Compound & System & Theory & Remark & C 1s core ionization energy (relative to the vacuum level of the surface with no adsorbate, calibrated using one experimental peak) [eV] \\
\hline
low-cristobalite SiO₂ (101) facet terminated by single silanols at 4.9/nm² & C atom (in a molecule with no bond to the surface; bonded to O and 2 C; one of 2 alike) of intact adsorbed 2,2,6,6-tetramethyl-3,5-heptanedione (enol), coverage 0.61 per nm² & HSE06 ΔSCF on r2SCAN+rVV10 geometries & its lab check passed, but had no case like this & 292.87 \\